## NaMn₂Te₃ [C2/m, #12]
r2SCAN+DMFT at 600 K with no U on the anions and a fixed double counting results
DMFT-calculated solar absorptivity of the insulator at a film thickness of 200 nm: 90 %
photon energy at which an insulator's DMFT absorption coefficient reaches 5 μm⁻¹: 0.8 eV
optical absorption coefficient α at λ = 5000 nm (DMFT): 0.0 per μm
DMFT reflectance at 5000 nm: 27 %

## Co₂AlRh₃S₈ [R3̄m, #166], double counting: following, bands: r2scan, kelvin: 600, wavelength: 633
r2SCAN+DMFT at 600 K with no U on the anions results
DMFT-calculated solar absorptivity of the insulator at a film thickness of 200 nm: 83 %